Calculated properties

Crystal  Symmetry  System  Method  Scalar surface stress ½ Tr f (positive if tensile) [N/m]
rhombohedral Mo6S8Sr (11-20) surface  R-3  S termination above S  r²SCAN  0.5
orthorhombic Ge3NaP3 (010) surface  Pmc21  NaP termination above Ge  r²SCAN  0.2
LaCo4B4  P42/n  (110) surface, ending in half a plane of La over B  r²SCAN  2.9
stannite Ag2CdGeSe4 (001) surface  -  half a plane of Ag termination above 2 Se  r2SCAN+rVV10  0.2
cubic C3Y4 (100) surface  I-43d  half a plane of C termination above 2 Y  r²SCAN  1.2
hexagonal Al2ILa2 (10-10) surface  P63/mmc  Al2I termination above 4 La  r2SCAN+rVV10  0.9
1T-LiS2Ti (0001) surface  -  half a plane of Li termination above S  r²SCAN  -0.6
orthorhombic CuLa3 (021) surface  Cmcm  La termination above LaCu  r²SCAN  0.8